Calculated properties

- Mg2SiTe4 (I-42m): GGA-PBEsol bulk modulus 23 GPa
- Nb₂GaAl₃ (No. 166): HISS calculated band gap 0.0 eV
- Al₅As₃Sb₂ (No. 119): LDA (remark: doubtful: it includes the strain energy of another functional's geometry) formation energy -0.3 eV per atom
- SnHg₂MgTe₄ (No. 82): MACE-MPA-0 (machine-learned potential) formation energy -0.3 eV per atom
- Co₆N (No. 162): r2SCAN-L calculated band gap 0.0 eV
- Nb₆WAl (No. 65): TM volume 17 Å³ per atom
- Ca₂TeCl₂ (No. 164), with the lattice vectors of Sr₂TeCl₂: HSE06+BSE refractive index at 589 nm with excitons 2.342
- SnPbCd2SeTe3 (Pm): GGA-PBEsol electron effective mass 0.11 electron masses